Computed values

HSE06 gives a neutral P interstitial in YbP in Fm-3m (32-atom cell, Yb-rich) (remark: doubtful: it includes the strain energy of another functional's geometry) a defect formation energy of -0.29 eV.

PET-OMAD-S (machine-learned potential) predicts that the neutral V(C) defect (site 2 of 2) in Ti5NbC2N4 in P3m1 (48 atoms per supercell, pure elements as reference) has a defect formation energy of 1.15 eV.